At the DFT (r2SCAN) level, Ti₄Ni₄In₂BiSb (space group I4̄) (-0.5% biaxial strain in the (001) plane) shows a strain energy of 0.697 meV/atom and a ⟨σ∥⟩ (tension positive) of -1.290 GPa. According to PET-OMat-S (machine-learned potential), RuCo₃Ni₂ (space group P3m1) has a bulk elastic modulus of 195 GPa.